Calculated properties

With DFT-r2SCAN, we obtain for UCu2P2 [P-3m1] a σ_abs/V for a small spherical nanoparticle in water at λ = 400–700 nm of 13 μm²/μm³ and a σ_abs/V for a small spherical nanoparticle in water at λ = 700–1350 nm of 3.9 μm²/μm³. With DFT-r2SCAN, we obtain for tetragonal HfNi9Sn2 [P4/mmm] a σ_abs/V for a small spherical nanoparticle in water at λ = 400–700 nm of 17 μm²/μm³ and a σ_abs/V for a small spherical nanoparticle in water at λ = 700–1350 nm of 2.9 μm²/μm³. With DFT-r2SCAN, we obtain for cubic SrZn13 [Fm-3c] a σ_abs/V for a small spherical nanoparticle in water at λ = 400–700 nm of 7.7 μm²/μm³ and a σ_abs/V for a small spherical nanoparticle in water at λ = 700–1350 nm of 2.4 μm²/μm³. With DFT-r2SCAN, we obtain for Tb3AlC [Pm-3m] a σ_abs/V for a small spherical nanoparticle in water at λ = 400–700 nm of 12 μm²/μm³ and a σ_abs/V for a small spherical nanoparticle in water at λ = 700–1350 nm of 4.9 μm²/μm³. With DFT-r2SCAN, we obtain for monoclinic MgS8Zr4 [C2/m] a σ_abs/V for a small spherical nanoparticle in water at λ = 400–700 nm of 8.2 μm²/μm³ and a σ_abs/V for a small spherical nanoparticle in water at λ = 700–1350 nm of 13 μm²/μm³. Calculations on monoclinic Ba2Ge2Zn [C2/m] with DFT-r2SCAN yield a σ_abs/V for a small spherical nanoparticle in water at λ = 400–700 nm of 14 μm²/μm³ and a σ_abs/V for a small spherical nanoparticle in water at λ = 700–1350 nm of 5.8 μm²/μm³. With DFT-r2SCAN, we obtain for tetragonal Pd2PuSi2 [I4/mmm] a σ_abs/V for a small spherical nanoparticle in water at λ = 400–700 nm of 24 μm²/μm³ and a σ_abs/V for a small spherical nanoparticle in water at λ = 700–1350 nm of 6.1 μm²/μm³. With DFT-r2SCAN, we obtain for cubic GaGeNb6 [Pm-3] a σ_abs/V for a small spherical nanoparticle in water at λ = 400–700 nm of 11 μm²/μm³ and a σ_abs/V for a small spherical nanoparticle in water at λ = 700–1350 nm of 4.4 μm²/μm³. Calculations on orthorhombic BaCa10Mg2 [Fmmm] with DFT-r2SCAN yield a σ_abs/V for a small spherical nanoparticle in water at λ = 400–700 nm of 82 μm²/μm³ and a σ_abs/V for a small spherical nanoparticle in water at λ = 700–1350 nm of 5.1 μm²/μm³. With DFT-r2SCAN, we obtain for orthorhombic Al2Hf3Ir2NiZn [Amm2] a σ_abs/V for a small spherical nanoparticle in water at λ = 400–700 nm of 13 μm²/μm³ and a σ_abs/V for a small spherical nanoparticle in water at λ = 700–1350 nm of 4.9 μm²/μm³. With DFT-r2SCAN, we obtain for CoZn [P4/mmm] a σ_abs/V for a small spherical nanoparticle in water at λ = 400–700 nm of 15 μm²/μm³ and a σ_abs/V for a small spherical nanoparticle in water at λ = 700–1350 nm of 4.0 μm²/μm³. With DFT-r2SCAN, we obtain for tetragonal CrIr2Ni [I4/mmm] a σ_abs/V for a small spherical nanoparticle in water at λ = 400–700 nm of 8.2 μm²/μm³ and a σ_abs/V for a small spherical nanoparticle in water at λ = 700–1350 nm of 3.1 μm²/μm³.